{"compound": "rhombohedral In2ZrBr6", "space_group": "R-3, No. 148", "method": "rev-vdW-DF2", "elastic constant C44 [GPa]": 5.36, "highest zone-centre vibration of the computed cell [cm⁻¹]": 217.1, "Poisson's ratio (Hill average)": 0.403}
{"compound": "trigonal LiLaAg2P2", "space_group": "P-3m1, No. 164", "method": "GGA-PBEsol", "elastic constant C44 [GPa]": 31.20, "Poisson's ratio (Hill average)": 0.313, "longitudinal speed of sound in a polycrystal [km/s]": 4.626, "transverse speed of sound in a polycrystal [km/s]": 2.413, "elastic Debye temperature [K]": 306.0}
{"compound": "hexagonal La3PdSn3Ge2", "space_group": "P-62m, No. 189", "method": "PET-MAD-S 1.6 (machine-learned potential)", "elastic constant C44 [GPa]": 28.89, "Poisson's ratio (Hill average)": 0.385}
{"compound": "hexagonal WMo2CrN4", "space_group": "P-6m2, No. 187", "method": "PET-OMat-S (machine-learned potential)", "elastic constant C44 [GPa]": 183.2, "Poisson's ratio (Hill average)": 0.234, "longitudinal speed of sound in a polycrystal [km/s]": 7.399, "transverse speed of sound in a polycrystal [km/s]": 4.362, "elastic Debye temperature [K]": 674.8}
{"compound": "rhombohedral Pd3AuSn2Sb6", "space_group": "R-3, No. 148", "method": "PET-OMAD-S (machine-learned potential)", "elastic constant C44 [GPa]": 28.01, "Poisson's ratio (Hill average)": 0.361, "longitudinal speed of sound in a polycrystal [km/s]": 3.703, "transverse speed of sound in a polycrystal [km/s]": 1.725, "elastic Debye temperature [K]": 203.2}
{"compound": "trigonal Fe6Co5Ni", "space_group": "P-3m1, No. 164", "method": "EAM (force field)", "elastic constant C44 [GPa]": 56.47, "Poisson's ratio (Hill average)": 0.339, "longitudinal speed of sound in a polycrystal [km/s]": 5.609, "transverse speed of sound in a polycrystal [km/s]": 2.766, "elastic Debye temperature [K]": 410.8}
{"compound": "CsRbH2Cl4", "space_group": "I422", "method": "PET-OMat-S (machine-learned potential)", "elastic constant C44 [GPa]": 4.57, "Poisson's ratio (Hill average)": 0.295, "longitudinal speed of sound in a polycrystal [km/s]": 2.658, "transverse speed of sound in a polycrystal [km/s]": 1.433, "elastic Debye temperature [K]": 153.3}
{"compound": "trigonal Hg2Zn2SeTe3", "space_group": "P3m1, No. 156", "method": "Stillinger-Weber (force field)", "elastic constant C44 [GPa]": 15.63, "Poisson's ratio (Hill average)": 0.337, "longitudinal speed of sound in a polycrystal [km/s]": 3.233, "transverse speed of sound in a polycrystal [km/s]": 1.603, "elastic Debye temperature [K]": 173.2}
{"compound": "rhombohedral Ta5Nb2Ni6", "space_group": "R-3m, No. 166", "method": "PET-OMat-S (machine-learned potential)", "elastic constant C44 [GPa]": 79.06, "Poisson's ratio (Hill average)": 0.314, "longitudinal speed of sound in a polycrystal [km/s]": 4.934, "transverse speed of sound in a polycrystal [km/s]": 2.569, "elastic Debye temperature [K]": 350.7}
{"compound": "tetragonal ScPt2Zn", "space_group": "P4/mmm, No. 123", "method": "PET-OMAD-S (machine-learned potential)", "elastic constant C44 [GPa]": 61.53, "Poisson's ratio (Hill average)": 0.367}
{"compound": "tetragonal Zr4TiIn5", "space_group": "P4/mmm, No. 123", "method": "PET-OMAD-S (machine-learned potential)", "elastic constant C44 [GPa]": 83.56, "Poisson's ratio (Hill average)": 0.287, "longitudinal speed of sound in a polycrystal [km/s]": 4.473, "transverse speed of sound in a polycrystal [km/s]": 2.445, "elastic Debye temperature [K]": 295.9}
{"compound": "rhombohedral Rb2KCu3P2", "space_group": "R-3m, No. 166", "method": "HSE", "elastic constant C44 [GPa]": 10.88, "Poisson's ratio (Hill average)": 0.355, "longitudinal speed of sound in a polycrystal [km/s]": 3.159, "transverse speed of sound in a polycrystal [km/s]": 1.496, "elastic Debye temperature [K]": 169.6}
{"compound": "Ba6MoWO12", "space_group": "R-3", "method": "r²SCAN", "elastic constant C44 [GPa]": 17.16, "energy of mixing from Ba3MoO6 and Ba3WO6 in the R-3 structure [meV/atom]": 0.934, "Poisson's ratio (Hill average)": 0.382, "longitudinal speed of sound in a polycrystal [km/s]": 4.483, "transverse speed of sound in a polycrystal [km/s]": 1.960, "elastic Debye temperature [K]": 249.4}
{"compound": "tetragonal Cs2ZnSnTe4", "space_group": "I-42m, No. 121", "method": "HSE", "elastic constant C44 [GPa]": 6.55, "Poisson's ratio (Hill average)": 0.267, "longitudinal speed of sound in a polycrystal [km/s]": 2.267, "transverse speed of sound in a polycrystal [km/s]": 1.279, "elastic Debye temperature [K]": 124.3}
{"compound": "rhombohedral RbZn2BO3Cl2", "space_group": "R32, No. 155", "method": "SevenNet-l3i5 (machine-learned potential)", "elastic constant C44 [GPa]": 6.79, "Poisson's ratio (Hill average)": 0.311}
{"compound": "Si5C3", "space_group": "I-42m", "method": "GGA-PBEsol", "elastic constant C44 [GPa]": 163.2, "Poisson's ratio (Hill average)": 0.199, "Vickers hardness (empirical estimate) [GPa]": 19.35, "longitudinal speed of sound in a polycrystal [km/s]": 10.76, "transverse speed of sound in a polycrystal [km/s]": 6.594, "elastic Debye temperature [K]": 935.6}
{"compound": "tetragonal Ti2TaNi", "space_group": "P4/mmm, No. 123", "method": "MACE-MPA-0 (machine-learned potential)", "remark": "doubtful: it relaxed to a cell whose proportions differ from the given one's by over 8%", "elastic constant C44 [GPa]": 62.75, "Poisson's ratio (Hill average)": 0.390, "longitudinal speed of sound in a polycrystal [km/s]": 4.742, "transverse speed of sound in a polycrystal [km/s]": 2.017, "elastic Debye temperature [K]": 272.0}
{"compound": "tetragonal CaPd2In7", "space_group": "I4/mmm, No. 139", "method": "PET-OMat-S (machine-learned potential)", "elastic constant C44 [GPa]": 23.02, "Poisson's ratio (Hill average)": 0.311, "longitudinal speed of sound in a polycrystal [km/s]": 3.413, "transverse speed of sound in a polycrystal [km/s]": 1.789, "elastic Debye temperature [K]": 206.7}
{"compound": "rhombohedral GdCuO2", "space_group": "R-3m, No. 166", "method": "SevenNet-l3i5 (machine-learned potential)", "elastic constant C44 [GPa]": 12.59, "Poisson's ratio (Hill average)": 0.378}
{"compound": "hexagonal Sc2MnNi3", "space_group": "P63/mmc, No. 194", "method": "MACE-MPA-0 (machine-learned potential)", "elastic constant C44 [GPa]": 42.80, "Poisson's ratio (Hill average)": 0.303, "longitudinal speed of sound in a polycrystal [km/s]": 5.575, "transverse speed of sound in a polycrystal [km/s]": 2.963, "elastic Debye temperature [K]": 407.4}
{"compound": "tetragonal TaW5Mo4", "space_group": "P4/mmm, No. 123", "method": "EAM (force field)", "elastic constant C44 [GPa]": 130.6, "Poisson's ratio (Hill average)": 0.300, "longitudinal speed of sound in a polycrystal [km/s]": 5.463, "transverse speed of sound in a polycrystal [km/s]": 2.918, "elastic Debye temperature [K]": 384.6}
{"compound": "TiTaSn", "space_group": "I4/mmm", "method": "PET-OMAD-S (machine-learned potential)", "elastic constant C44 [GPa]": 25.02, "Poisson's ratio (Hill average)": 0.376}
{"compound": "trigonal Cd2HgSeTe2", "space_group": "P3m1, No. 156", "method": "PET-OMat-S (machine-learned potential)", "elastic constant C44 [GPa]": 12.06, "Poisson's ratio (Hill average)": 0.332}
{"compound": "tetragonal MgSc3Ir2", "space_group": "P4/mmm, No. 123", "method": "PET-MAD-S 1.6 (machine-learned potential)", "elastic constant C44 [GPa]": 54.84, "Poisson's ratio (Hill average)": 0.309, "longitudinal speed of sound in a polycrystal [km/s]": 3.837, "transverse speed of sound in a polycrystal [km/s]": 2.018, "elastic Debye temperature [K]": 250.7}